First-principles data

With r²SCAN, we obtain for the recoil ejection of F from the surface of initially clean Mo(100) surface with F at a coverage of 7.6 × 10¹⁴ cm⁻² (kick along the outward normal to the F atom, which has 2 F-Mo bonds to the surface and lies 0.01 Å below the highest atom, 0.79 nm² cell at 0 K) a mean length of its F-Mo bonds to the surface before the kick of 2.12 Å, a pre-kick Bader charge of the kicked F of -0.67 e and an average QTAIM charge of the Mo atoms directly bonded to it before the impulse of 0.43 e.